Computed values

crystal  symmetry  case  method  remark  result
monoclinic HfO₂  -  vacancy–H defect pair (V_Hf–Hᵢ), total magnetization (μB): 1 for q = 0, 0 for q = -1  HSE06 hybrid DFT  such values missed their lab check  emission width at 0 K (electron capture at charge 0) 0.58 eV
GaAs  -  O–vacancy defect pair (O_As–V_As), total magnetization (μB): 0 for q = 0, 1 for q = -1  HSE06 hybrid DFT  one charge is never the lowest (negative U); the same atoms are lower as another defect; such values missed their lab check  emission width at 0 K (hole capture at charge -1) 0.16 eV
alpha-quartz GeO₂  -  Mg at the Ge position (Mg_Ge), total magnetization (μB): 1 for q = -1, 0 for q = -2  HSE06 hybrid DFT  such values missed their lab check  emission width at 0 K (electron capture at charge -1) 0.53 eV; emission width at 0 K (hole capture at charge -2) 0.41 eV
Si  -  Pt–C defect pair (Pt_Si–Cᵢ), spin-polarized, total moment 1 μB at charge state +1 and 0 μB at charge state 0, not the lowest-energy structure but a metastable one at charge state 0  DD-r2SCAN  the same atoms are lower as another defect; a lower electronic state was found; such values missed their lab check  emission width at 0 K (electron capture at charge +1) 0.11 eV; emission width at 0 K (hole capture at charge 0) 0.11 eV
monoclinic ZrO₂  -  Mn at the Zr position (Mn_Zr), total magnetization (μB): 3 for q = 0, 4 for q = -1  HSE06 hybrid DFT  such values missed their lab check  emission width at 0 K (electron capture at charge 0) 0.63 eV
rutile TiO2  P42/mnm  Os on Ti's site, net spin 2 μB at charge +2 and 3 μB at charge +1  HSE06 hybrid DFT  depends on the cell's size; such values missed their lab check  emission width at 0 K (electron capture at charge +2) 0.54 eV
GaP  -  H interstitial (Hᵢ), spin-polarized, total moment 0 μB at charge state +1 and 1 μB at charge state 0, not the lowest-energy structure but a metastable one at charge state +1  HSE06 hybrid DFT  one charge is never the lowest (negative U); such values missed their lab check  emission width at 0 K (electron capture at charge +1) 0.19 eV; emission width at 0 K (hole capture at charge 0) 0.19 eV
C-type Y₂O₃  -  Sn at the Y position (Sn_Y), 6-coordinate Y site, mean Y–O bond length 2.28 Å, spin-only moments 1 μB (charge 0) and 0 μB (charge -1)  HSE06 hybrid DFT  one charge is never the lowest (negative U); the host also self-traps holes; such values missed their lab check  emission width at 0 K (hole capture at charge -1) 0.55 eV
cubic C  Fd3̄m  B–H defect pair (B_C–Hᵢ), total magnetization (μB): 1 for q = -1, 0 for q = -2  HSE06 hybrid DFT  the pair isn't bound at some charges; such values missed their lab check  emission width at 0 K (hole capture at charge -2) 0.29 eV
4H-SiC  P63mc  Si on C's site next to a vacancy of C, on the hexagonal site of C and the quasi-cubic site of C, net spin 0 μB at charge 0 and 1 μB at charge -1  HISS  such values missed their lab check  emission width at 0 K (hole capture at charge -1) 0.41 eV
GaSb  -  Ti at the Ga position (Ti_Ga), total magnetization (μB): 1 for q = 0, 2 for q = -1  DD-r2SCAN  such values missed their lab check  emission width at 0 K (electron capture at charge 0) 0.07 eV; emission width at 0 K (hole capture at charge -1) 0.07 eV
AlN  -  Cl at the N position (Cl_N), spin-polarized, total moment 1 μB at charge state +1 and 0 μB at charge state 0, not the lowest-energy structure but a metastable one at charge state 0  HSE06 hybrid DFT  such values missed their lab check  emission width at 0 K (hole capture at charge 0) 0.68 eV